Computed values

Mn2Ge [P6_3/mmc], Sb_Ge, 1/12 substitution / r²SCAN / mean density of states in a window of roughly ±0.4 eV centred on EF 0.555 states/eV per atom / spin polarisation near the Fermi level -25.52 % / net spin magnetisation per cell 78.13 Bohr magnetons / max. atomic spin moment ms 3.511 Bohr magnetons